Crystal & Symmetry & Theory & Remark & Average ε$_{∞}$ & Long-wavelength index of refraction (isotropic average) \\
\hline
BaMgBiF & P4/nmm, no. 129 & DFT-PBEsol & doubtful & 8.339 & 2.888 \\